DFT results

The reaction O-H* + Ta(NMe2)5 → O-Ta(NMe2)4* + HNMe2 (first ligand exchange) on hydroxylated m-ZrO<sub>2</sub>(-111) with 4.5 bridging OH per nm² (computational cell spanning 1.33 nm^2) was studied in rev-vdW-DF2//r²SCAN+rVV10 (remark: r2SCAN+rVV10 missed its lab check on barriers; the path ends above the lowest product, and the step's own rise may be far lower), where its effective barrier with desorption included (largest climb from any state to a later one along the reaction path) equals 0.76 eV.
B diffusion into the Rh(110) surface (1.6 B/nm², most stable site at depth ≤ 2.15 Å → most stable site at 2.15–4.3 Å depth) was studied in r²SCAN+rVV10 on rescaled rev-vdW-DF2 geometries (remark: not checked against measurements; a host atom moved far off its site), where its E<sub>a</sub> (overall, without ZPE) equals 2.19 eV.
Within r²SCAN+rVV10, the ligand transfer F* + AlCl(CH3)2 → CH3* + AlFCl(CH3), which hands CH3 to a top Ti atom (originally bonded to 4 O and 2 F) on fluorinated anatase TiO2(101), with 10.3 F per nm² (1.16 nm² cell) (remark: this method missed its lab check on barriers; a higher saddle may lie on the way; a more strongly bound state lies off this path; the path was followed in a higher electronic state) is found to have an overall activation energy with desorption included, taken as the largest climb from any state to a later one of 0.82 eV.
Within r²SCAN+rVV10 on rescaled rev-vdW-DF2 geometries, diffusion of B toward the bulk at the stepped Ir(211) surface (from the most stable adsorbed state of B to its most stable absorbed state at depth ≤ 2.15 Å, at 1.4 atoms/nm²) (remark: not checked against measurements; the saddle leads to a state with a displaced host atom) is found to have an E<sub>a</sub> (overall, without ZPE) of 1.84 eV.
The ligand transfer F* + Sn(acac)2 → acac* + SnF(acac), which hands acac to a top Y atom (originally bonded to 8 F) on YF<sub>3</sub> surface with (010) orientation (in-plane supercell area: 1.66 nm2) was studied in rev-vdW-DF2//r²SCAN+rVV10 (remark: r2SCAN+rVV10 missed its lab check on barriers; a lower path may exist; a more strongly bound state lies off this path), where its overall activation energy with desorption included, taken as the largest climb from any state to a later one equals 1.11 eV.
Within RPBE on rescaled rev-vdW-DF2 geometries, F diffusion into the Si-terminated (112) surface of tetragonal MoSi<sub>2</sub> (F coverage 4.8 nm⁻² (4 per cell), least strongly bound atom, lowest-energy adsorption site → lowest-energy subsurface site (depth ≤ 2.15 Å), others stay on the surface) (remark: not checked against measurements; the highest saddle may be that of a move along the surface; the saddle leads to a state with a displaced host atom) is found to have an E<sub>a</sub> (overall, without ZPE) of 4.91 eV.
B in-diffusion at Si/Ti-terminated Ti<sub>5</sub>Si<sub>3</sub>(0001) (from the most stable adsorbed state of B to its most stable absorbed state at depth ≤ 2.15 Å, at 2.1 atoms/nm²) was studied in r²SCAN+rVV10 on rescaled rev-vdW-DF2 geometries (remark: not checked against measurements; the slab may have a lower magnetic state), where its E<sub>a</sub> (overall, without ZPE) equals 0.26 eV.
The ligand transfer F* + AlCl(CH3)2 → CH3* + AlFCl(CH3), which hands CH3 to a top Sc atom (originally bonded to 6 F) on hexacoordinate site on the (100) face of ScF<sub>3</sub> (in-plane supercell area: 1.62 nm2) was studied in r²SCAN+rVV10 (remark: this method missed its lab check on barriers; a higher saddle may lie on the way; a more strongly bound state lies off this path), where its overall activation energy with desorption included, taken as the largest climb from any state to a later one equals 3.09 eV.
Within r²SCAN+rVV10 on rescaled rev-vdW-DF2 geometries, F in-diffusion at Al/Rh-terminated RhAl(110) (the most weakly bound atom of an adsorbed layer of 10.6 F atoms/nm² (8 per cell), with the others left on the surface, from its most stable site on the surface to that 2.15 to 4.3 Å deep) (remark: not checked against measurements; the layer reconstructs the surface, and other reconstructions may be lower; metastable, as a structure with another adatom moved lies lower) is found to have an E<sub>a</sub> (overall, without ZPE) of 4.63 eV.
The ligand transfer F* + Al(CH3)3 → CH3* + AlF(CH3)2, which hands CH3 to a top In atom (originally bonded to 3 O and 3 F; already with 2 CH3 in place of as many F; already 2.7 Å from its original site) on surface-fluorinated bixbyite In<sub>2</sub>O<sub>3</sub>(111) (F coverage: 3.4 atoms/nm²) (in-plane supercell area: 1.78 nm2) was studied in HSE06-D3(BJ)//r²SCAN+rVV10 (remark: r2SCAN+rVV10 missed its lab check on barriers; a higher saddle may lie on the way; other bonds change too; the reagent may bind far more strongly at the surface's O), where its overall activation energy with desorption included, taken as the largest climb from any state to a later one equals 2.85 eV.
Within rev-vdW-DF2, C out-diffusion at the stepped Ru(10-15) surface (1.0 C/nm², most stable site at 2.15–4.3 Å depth → most stable site at depth ≤ 2.15 Å) (remark: this method missed its lab check) is found to have an E<sub>a</sub> (overall, without ZPE) of 1.59 eV, a barrier zero-point correction ΔZPE of -0.01 eV and a kinetic prefactor (300 °C) of 7.6e+12 s⁻¹.
The etch step *Mg + *OH + HCl(g) → *Mg-Cl + H2O(g) (HCl turning OH into H2O; once the site has reacted with 1 HCl) on bare MgO(100) (1.41 nm² cell) was studied in rev-vdW-DF2//r²SCAN+rVV10 (remark: not checked against measurements; a higher saddle may lie on the way; includes a rearrangement after desorption), where its effective barrier (largest energy rise from an earlier to a later state along the pathway, including desorption) equals 1.26 eV.